First-principles data

formula & case & functional & remark & result \\
\hline
pristine Ta(110) & C atom (in C8H10O2Ru; bonded to 2 H, C and Ru; one of 2 alike) of the adsorbed product of the step Ru(dmbd)(CO)3 → Ru(dmbd)(CO)2* + CO* (dmbd = 2,3-dimethylbutadiene), areal coverage of 0.81 per square nanometer & PBEsol ΔSCF on r²SCAN+rVV10 geometries & not checked against measurements; the product may have lower forms & core-level C 1s binding-energy shift (relative to C bonded to 2 H, C and Ru in gaseous Ru(dmbd)(CO)3, after adding the adsorbate-free surface's work function) -1.58 eV \\
amorphous multicomponent oxide with In, Ga and Zn cations in a mole ratio of 1:2:1 & Zn atom (bonded to 4 O at 1.98 to 2.01 Å), melt-quench model no. 6, without defects & r²SCAN with semicore states & such values missed their lab check; a learned potential made the glass & ⁶⁷Zn NMR quadrupolar coupling parameter C_Q 27.2 MHz \\
Ta–O bond cleavage in TaO(OH)$_{2}$-OTaO(OH)$_{2}$ (Ta$_{2}$O$_{5}$ cluster model) by HF$_{2}$⁻ and NH$_{4}$⁺ in aqueous solution & pathway with the new ligand coordinating to the metal first, 3 additional explicit waters, preformed etchant complex at 1 mol/L & ωB97M-V/SMD//B3LYP-D4 & this method missed its lab check; the vibrations don't confirm a saddle; includes the metal's uptake of water; the metal may hold too few waters; forms with a further bridge, which can be much lower, were left out & Gibbs energy of the Ta–F bond-forming transition state (TS2) at 25 °C measured from the reactants at infinite separation -102.8 kJ mol⁻¹ \\
hydroxylated (001) surface of monoclinic ZrO$_{2}$ with 7.5 bridging OH groups per nm² & gain peak (mostly the O-H stretch of weakly hydrogen-bonded OH bonded to two Zr) in the infrared difference spectrum (after less before, reacting groups only, field normal to the surface, 20 cm-1 line width) of the step O-H* + MoO2Cl2 → O-MoO2Cl* + HCl, in-plane cell area of 1.1 nm² & r²SCAN+rVV10 & not checked against measurements; the product may have lower forms & ΔI$_{IR}$ gained per cell (equal-height single line) 36 km/mol \\